Calculated properties

Cu substituting for Si at the (211) twin boundary in C11b MoSi2, substituting for Si 2.0 Å from the boundary plane, one solute atom per 0.85 nm² by r2SCAN (remark: not checked against measurements) => solute binding energy relative to a substitutional site in bulk MoSi2, negative if bound -0.63 eV